First-principles data

ScCu₂YO₄ [P-3m1] (on the lattice of ScCu2InO4) was studied in DD-RSH-CAM, where its theoretical band gap equals 4.76 eV.
K₄H₄TeSSe₂ [Cm] was studied in HSE12s, where its theoretical band gap equals 3.73 eV.
Within DFT-HSE06, Ag₂ZnGeTe₄ [I-4] is found to have a theoretical band gap of 0.91 eV.
Within SCAN0, wurtzite gallium arsenide [P6₃mc] (-1.5% biaxial strain in the (11-20) plane, other dimensions held) is found to have a theoretical band gap of 2.21 eV. Measurements on unstrained GaAs (phase not stated) find a band gap of 1.4 eV (n+ layer, rounded value).
Within DFT-r2SCAN, CuAg2VTe4 [P-42m] is found to have a theoretical band gap of 0.61 eV.
Within HISS, CuHg2GaTe4 [Cm] (on the lattice of CuHg2InTe4) is found to have a theoretical band gap of 0.46 eV.
Within DFT-r2SCAN, CoVO₃ [R-3] is found to have a theoretical band gap of 0.00 eV.
Within r2SCANh, InGa₃P₂Sb₂ [P-4m2] (-3% biaxial strain in the (001) plane) is found to have a theoretical band gap of 0.89 eV.
Sb₂SnSe₅ [P1] (-2.4% biaxial strain in the (001) plane, other dimensions held) was studied in HISS, where its theoretical band gap equals 2.29 eV.
B₄P₂AsSb [P-4m2] was studied in HISS, where its theoretical band gap equals 1.63 eV.
ZrWMoN₂ [Cc] was studied in SG4, where its theoretical band gap equals 0.00 eV.
Within OFR2, Ti₂SSeTe₂ [P3m1] (-3.6% biaxial strain in the (0001) plane, other dimensions held) is found to have a theoretical band gap of 0.00 eV.
NaBaScWO₆ [F-43m] was studied in DFT-HSE06, where its theoretical band gap equals 3.76 eV.
FeRu₃Ga₁₂ [Amm2] was studied in HISS, where its theoretical band gap equals 0.91 eV.
Within DD-RSH-CAM, HOF [P2₁2₁2₁] (at 1 GPa) is found to have a theoretical band gap of 11.86 eV.
magnesium orthotitanate [P-3m1] (+3% shear strain between [1-100] and [0001]) was studied in DFT-PBEsol, where its theoretical band gap equals 4.41 eV.